{"compound": "Zr2SiGeO8", "space_group": "Pmmm", "system": "-1.5% biaxial strain in the (010) plane, other dimensions held", "method": "rigid-ion Morse (force field)", "total energy per atom referenced to zero strain [meV per atom]": 11.74, "mean biaxial stress (tension positive) [GPa]": -11.90}
{"compound": "Ba₂ScTaO₆", "space_group": "P4/mmm, tetragonal", "system": "under uniaxial strain of +1.5% in the [100] direction, other dimensions fixed", "method": "rSCAN", "total energy per atom referenced to zero strain [meV per atom]": 2.769, "uniaxial stress (tension positive) [GPa]": 4.590}
{"compound": "CaAgO₂", "space_group": "Cmme, orthorhombic", "system": "uniaxially strained by -2.4% along [001]", "method": "MACE-MPA-0 (machine-learned potential)", "total energy per atom referenced to zero strain [meV per atom]": 2.558, "uniaxial stress (tension positive) [GPa]": -2.490}
{"compound": "In₂AlAsSb₂", "space_group": "Imm2, orthorhombic", "system": "under biaxial strain of +1.2% in the (100) plane", "method": "PBE+D4", "total energy per atom referenced to zero strain [meV per atom]": 2.527, "mean biaxial stress (tension positive) [GPa]": 1.115}
{"compound": "Hf₃ZrO₈", "space_group": "P1, triclinic", "system": "shear strain of +3% between the [010] and [001] directions", "method": "GGA-PBEsol", "total energy per atom referenced to zero strain [meV per atom]": 3.209, "τ [GPa]": 2.996}
{"compound": "Cs₂CoSe₂", "space_group": "Ibam, orthorhombic", "system": "under biaxial strain of +1.6% in the (100) plane", "method": "HSE", "remark": "not the ground state; doubtful: it includes the strain energy of another functional's geometry", "total energy per atom referenced to zero strain [meV per atom]": -3.616}
{"compound": "RuCoNiSi₆", "space_group": "P3m1, trigonal", "system": "uniaxially strained by +2% along [1-100]", "method": "SevenNet-l3i5 (machine-learned potential)", "total energy per atom referenced to zero strain [meV per atom]": 0.565, "uniaxial stress (tension positive) [GPa]": 0.605}
{"compound": "GaAl2As3", "space_group": "P3m1", "system": "-1.2% biaxial strain in the (0001) plane", "method": "GFN1-xTB (tight binding)", "total energy per atom referenced to zero strain [meV per atom]": 2.681, "mean biaxial stress (tension positive) [GPa]": -1.618}